Crystal  Space group  Theory  Formation energy [eV per atom]
CuSrSi  #129  TPSS  -0.31